Crystal, Case, Functional, Remark, E_TS − E(separately adsorbed products) [eV], Apparent activation energy relative to the gas-phase reactant [eV]
Cl loss from adsorbed NiCl2 to give NiCl* and Cl* on Ni/Si-terminated NiSi(111) with 7.8 atoms/nm² of predeposited Ni, in-plane cell area 1.16 nm², r²SCAN+rVV10//rev-vdW-DF2, "the same calculation in rev-vdW-DF2 missed its lab check on clean surfaces' barriers; the barrier may be too high, as the path starts above the reactants' lowest state; the saddle has no imaginary mode on a rigid slab", 0.52, -4.16